Q: What does r2SCAN with half a core hole give for an O atom (neighbours Ga at 1.82 Å (which has 4 O), Zn at 1.90 Å (4 O), In at 2.10 Å (6 O)) in amorphous indium gallium zinc oxide with an atomic ratio of In:Ga:Zn = 1:1:2 (defect-free quenched configuration #7, spectral broadening 1 eV, measured ZnO peak used as the energy calibration standard) (remark: not checked against measurements; a learned potential made the glass)?
A: The peak cross-section of the O K-edge absorption (1st of 2 peaks) is 1.05 Mb and the peak cross-section of the O K-edge absorption (2nd of 2 peaks) is 0.90 Mb.

Q: What does r2SCAN+rVV10 with HSE06 band edges give for the point defect Cu_Ge in cristobalite-like germanium diselenide (I4̄2d) (growth conditions chosen to minimise the dopant's formation energy, chemical potentials of -0.5 eV (Cu) and -0.9 eV (Ge) referenced to the elements) (remark: not checked against measurements)?
A: The formation energy with Fermi level in mid gap is 1.40 eV.

Q: What does PBEsol at r2SCAN's lattice give for the B_Al-Ca_Al associate in 2H-aluminum nitride (charge state 0, Cs symmetry)?
A: The bond length B-N (the shortest at the defect) is 1.446 Å.

Task: estimate the DFT-PBEsol result for TaC (Fm-3m) (in tension along [111], other stresses relaxed) (remark: not checked against measurements; in r2SCAN an instability sets in before the peak).
Answer: engineering tensile strain at the peak stress 35 %